{"formula": "ZrO2(-111) (monoclinic, fluorinated surface, 18.0 F/nm²)", "case": "reaction Zr(acac)4* → Zr vacancy + Zr(acac)4(g) at a top Zr atom (originally bonded to 6 F; already out on the surface, 6.4 Å from its lattice site), reconstructed surface, 1.33 nm² cell", "xc": "ωB97M-V//r2SCAN+rVV10", "remark": "not checked against measurements; a state may be metastable; crowded by its periodic images; the surface has many rebuilt forms, and lower ones may exist; the surface is metastable, as it has a lower form", "etch product desorption energy [eV]": 3.83}
{"formula": "δ-ZnCl2(100) surface", "case": "reaction Zn(SMe2)* + 2 Cl* → Zn vacancy + ZnCl2(SMe2)(g) at a top Zn atom (originally bonded to 4 Cl), lateral cell area of 1.82 nm²", "xc": "ωB97M-V//r2SCAN+rVV10", "remark": "not checked against measurements", "etch product desorption energy [eV]": 2.46}
{"formula": "SrF2(111) slab", "case": "reaction Sr(PEt3)* + 2 F* → Sr vacancy + SrF2(PEt3)(g) at a top Sr atom (originally bonded to 7 F), lateral cell area of 1.29 nm²", "xc": "r2SCAN+rVV10", "remark": "not checked against measurements", "etch product desorption energy [eV]": 6.70}
{"formula": "a-SiO2 with 1.4 free OH/nm²", "case": "reaction Si(SCH3)4* + 4 H* (on O) → Si vacancy holding 4 H + Si(SCH3)4(g) at a top Si atom (originally bonded to 4 O), lateral cell area of 1.45 nm²", "xc": "rev-vdW-DF2//r2SCAN+rVV10", "remark": "not checked against measurements; a state may be metastable; another Si also takes a fifth neighbour, which the equation doesn't show; one patch of a glass that a learned potential made; the site is in a strained three-membered ring; the surface is metastable, as it has a lower form", "etch product desorption energy [eV]": 1.10}
{"formula": "sixfold-coordinated site on the α-AlF3 (01-12) surface", "case": "reaction Al(SCH3)* + 2 F* → Al vacancy + AlF2(SCH3)(g) at a top Al atom (originally bonded to 6 F), lateral cell area of 1.92 nm²", "xc": "HSE06-D3(BJ)//r2SCAN+rVV10", "remark": "not checked against measurements", "etch product desorption energy [eV]": 5.27}
{"formula": "CaF2(111) slab", "case": "reaction Ca(NMe2)* + F* → Ca vacancy + CaF(NMe2)(g) at a top Ca atom (originally bonded to 7 F), lateral cell area of 1.52 nm²", "xc": "r2SCAN+rVV10", "remark": "not checked against measurements", "etch product desorption energy [eV]": 6.01}
{"formula": "glassy HfOF2", "case": "reaction Hf(C2H5)4* → Hf vacancy + Hf(C2H5)4(g) at a top Hf atom (originally bonded to 6 F), lateral cell area of 1.39 nm²", "xc": "HSE06-D3(BJ)//r2SCAN+rVV10", "remark": "not checked against measurements; one site of one small amorphous model", "etch product desorption energy [eV]": 2.21}
{"formula": "ZnF2(110) plus one ZnF2 unit", "case": "reaction Zn(HCOO)* + F* → ZnF(HCOO)(g) at the added Zn atom (originally bonded to 5 F), lateral cell area of 1.65 nm²", "xc": "RPBE//r2SCAN+rVV10", "remark": "not checked against measurements", "etch product desorption energy [eV]": 0.97}
{"formula": "surface-fluorinated rutile-type SnO2(110) with an areal F density of 9.3 nm⁻²", "case": "reaction Sn(acnac)* + 3 F* → Sn vacancy + SnF3(acnac)(g) (acnac = 4-iminopent-2-en-2-olate) at a top Sn atom (originally bonded to 5 O and 1 F), lateral cell area of 1.29 nm²", "xc": "r2SCAN+rVV10", "remark": "not checked against measurements; a state may be metastable; sensitive to the slab's thickness", "etch product desorption energy [eV]": 5.24}
{"formula": "MgCl2(10-14) slab", "case": "reaction Mg(acnac)2* → Mg vacancy + Mg(acnac)2(g) (acnac = 4-iminopent-2-en-2-olate) at a top Mg atom (originally bonded to 5 Cl), lateral cell area of 1.56 nm²", "xc": "r2SCAN+rVV10", "remark": "not checked against measurements", "etch product desorption energy [eV]": 2.57}
{"formula": "HfF4(100) slab", "case": "reaction Hf(CH3COO)4* → Hf vacancy + Hf(CH3COO)4(g) at a top Hf atom (originally bonded to 6 F), lateral cell area of 1.52 nm²", "xc": "rev-vdW-DF2//r2SCAN+rVV10", "remark": "not checked against measurements; a state may be metastable", "etch product desorption energy [eV]": 3.49}
{"formula": "fluorinated α-Al2O3(0001), θ(F) = 15.3 nm⁻²", "case": "reaction Al(acnac)3* → Al vacancy + Al(acnac)3(g) (acnac = 4-iminopent-2-en-2-olate) at a top Al atom (originally bonded to 3 O and 3 F), lateral cell area of 1.37 nm²", "xc": "HSE06-D3(BJ)//r2SCAN+rVV10", "remark": "not checked against measurements; a state may be metastable", "etch product desorption energy [eV]": 2.01}
{"formula": "ScF3(100) (5-fold-coordinated site)", "case": "reaction Sc(PEt3)* + 3 F* → Sc vacancy + ScF3(PEt3)(g) at a top Sc atom (originally bonded to 5 F), lateral cell area of 1.62 nm²", "xc": "r2SCAN+rVV10", "remark": "not checked against measurements; includes a rearrangement of the surface; the vacancy's form may be peculiar to r2SCAN+rVV10", "etch product desorption energy [eV]": 5.78}
{"formula": "CuCl(110) slab", "case": "reaction Cu(PEt3)* + Cl* → Cu vacancy + CuCl(PEt3)(g) at a top Cu atom (originally bonded to 3 Cl), lateral cell area of 1.60 nm²", "xc": "HSE06-D3(BJ)//r2SCAN+rVV10", "remark": "not checked against measurements; the whole slab distorted, so it may not be the real surface", "etch product desorption energy [eV]": 2.28}